Within r²SCAN, Ba₂Ag₄ZnGa₃ (space group #115) is found to have a mean Bader basin volume (Ba) of 26.8 Å³, a mean Bader basin volume (Ag) of 24.6 Å³, a mean Bader basin volume (Zn) of 18.9 Å³ and a mean Bader basin volume (Ga) of 21.0 Å³.